Computed values

[r²SCAN+rVV10] ZrAsF [P-3m1]: theoretical E_gap = 0.0 eV
[r²SCAN] Sr4O3 [I-43m]: theoretical E_gap = 0.3 eV
[r²SCAN] WIn2O3 [P-1], spin polarization neglected: theoretical E_gap = 0.0 eV
[HSE06] GaZnKP2 [I-4m2]: theoretical E_gap = 0.8 eV
[r²SCAN] CrVGe2 [Pbam]: theoretical E_gap = 0.0 eV
[HSE06] BaYAuSe3 [P21/m]: theoretical E_gap = 1.2 eV
[r²SCAN+rVV10] CuWNO6 [P1]: theoretical E_gap = 0.9 eV
[r²SCAN] V2Nb3Ge [Cmmm]: theoretical E_gap = 0.0 eV